tetragonal BTO, -4.5% uniaxial strain along [001], other dimensions held by PBE -> mean nearest-neighbor separation 2.102 Å, longest O bond length in the first coordination shell 2.002 Å
ZrTiTe4, sheet, +2.4% biaxial strain in its plane by PBEsol -> mean nearest-neighbor separation 2.796 Å, distance between the outermost atomic planes 3.509 Å, d_min(Zr–first shell) 2.873 Å, longest Zr bond length in the first coordination shell 2.874 Å
Sn2SSe [Pmm2], +1.5% uniaxial strain along [001], other dimensions held by PBE -> mean nearest-neighbor separation 2.842 Å, d_min(Sn–first shell) 2.767 Å, longest Sn bond length in the first coordination shell 3.310 Å
In2Ga2AlAs5 [R3m], +1% uniaxial strain along [11-20], other dimensions held by PBEsol -> mean nearest-neighbor separation 2.492 Å, d_min(As–first shell) 2.448 Å, longest As bond length in the first coordination shell 2.642 Å
Co6TaW [P4/mmm, tetragonal], on the lattice of TaWRu6 by r²SCAN -> mean nearest-neighbor separation 2.700 Å, average distance from the Co site to its 12 nearest neighbors 2.729 Å
ordered NiGe0.5Si0.5 [Pmc21, orthorhombic], +3% biaxial strain in the (001) plane, other dimensions held by LDA -> mean nearest-neighbor separation 2.297 Å, d_min(Ni–first shell) 2.273 Å, longest Ni bond length in the first coordination shell 2.832 Å
PbBr4 (lead(IV) bromide) [P-43m, cubic], on the lattice of SnBr4 by r2SCAN+D3(BJ) -> mean nearest-neighbor separation 2.557 Å, average distance from the Pb site to its 4 nearest neighbors 2.557 Å
CuCo [P-6m2], on the lattice of RhCo by PBE -> mean nearest-neighbor separation 2.600 Å, average distance from the Cu site to its 12 nearest neighbors 2.628 Å
In3GaSe2S2 [P3m1], -4.5% biaxial strain in the (0001) plane, other dimensions held by PBE+D3(BJ) -> mean nearest-neighbor separation 2.508 Å, d_min(Se–first shell) 2.456 Å, longest Se bond length in the first coordination shell 2.591 Å
HfLi2O6W [C2, monoclinic], +1.6% uniaxial strain along [001], other dimensions held by PBE -> mean nearest-neighbor separation 1.979 Å, d_min(O–first shell) 1.919 Å, longest O bond length in the first coordination shell 2.171 Å
ILuPTl [R3m, rhombohedral], -3.6% biaxial strain in the (0001) plane, other dimensions held by PBE+D3(BJ) -> mean nearest-neighbor separation 2.813 Å, d_min(Lu–first shell) 2.629 Å, longest Lu bond length in the first coordination shell 2.629 Å
Co5NiTa2Ti2 [P4mm, tetragonal], +2% uniaxial strain along [001], other dimensions held by PBEsol -> mean nearest-neighbor separation 2.537 Å, d_min(Ni–first shell) 2.468 Å, longest Ni bond length in the first coordination shell 2.582 Å
BiGaInN [P3m1, trigonal], +3.38% shear strain between [11-20] and [1-100] by rev-vdW-DF2 -> mean nearest-neighbor separation 2.246 Å, d_min(Ga–first shell) 1.927 Å, longest Ga bond length in the first coordination shell 1.927 Å
HgMg5 [P2/m, monoclinic], on the lattice of Mg5Zn by PBEsol -> mean nearest-neighbor separation 2.971 Å, average distance from the Hg site to its 12 nearest neighbors 3.075 Å
CHf6N5 [P-3m1, trigonal], +1% uniaxial strain along [1-100], other dimensions held by r²SCAN -> mean nearest-neighbor separation 2.260 Å, d_min(Hf–first shell) 2.252 Å, longest Hf bond length in the first coordination shell 2.330 Å
AuGaSeTe, two-dimensional crystal by PBEsol -> mean nearest-neighbor separation 2.517 Å, distance between the outermost atomic planes 4.966 Å, a 3.889 Å, average distance from the Au site to its 4 nearest neighbors 2.598 Å
Na2NbO6Ta [P4/mmm, tetragonal], +1.12% shear strain between [001] and [100] by PBEsol -> mean nearest-neighbor separation 2.129 Å, d_min(Ta–first shell) 1.973 Å, longest Ta bond length in the first coordination shell 1.977 Å
Ti2SiGe [Pmmm], -1.5% biaxial strain in the (001) plane, other dimensions held by PBEsol -> mean nearest-neighbor separation 2.577 Å, d_min(Si–first shell) 2.577 Å, longest Si bond length in the first coordination shell 2.861 Å
Co4IrNi2 [Cm, monoclinic], +5.4% shear strain between [100] and [010] by LDA -> mean nearest-neighbor separation 2.396 Å, d_min(Ir–first shell) 2.452 Å, longest Ir bond length in the first coordination shell 2.552 Å
Ti2TaPd3Si3 [Amm2], +4.5% shear strain between [010] and [100] by r²SCAN -> mean nearest-neighbor separation 2.491 Å, d_min(Ta–first shell) 2.624 Å, longest Ta bond length in the first coordination shell 3.346 Å
ZrCl4 (zirconium(IV) chloride) [P2/c, monoclinic], +1.5% shear strain between [010] and [001] by PBE+D3(BJ) -> mean nearest-neighbor separation 2.395 Å, d_min(Zr–first shell) 2.325 Å, longest Zr bond length in the first coordination shell 2.684 Å
cubic hafnium pyrovanadate [Pa-3, cubic], +2.4% biaxial strain in the (111) plane, other dimensions held by PBEsol -> mean nearest-neighbor separation 1.748 Å, d_min(V–first shell) 1.702 Å, longest V bond length in the first coordination shell 1.766 Å
AlGeZr4 [P-6m2, hexagonal], on the lattice of Zr4AlPb by PBEsol -> mean nearest-neighbor separation 2.898 Å, average distance from the Ge site to its 11 nearest neighbors 3.082 Å
Fe2Mo2NbSc [Imm2, orthorhombic], +1% uniaxial strain along [010], other dimensions held by PBEsol -> mean nearest-neighbor separation 2.617 Å, d_min(Nb–first shell) 2.874 Å, longest Nb bond length in the first coordination shell 3.148 Å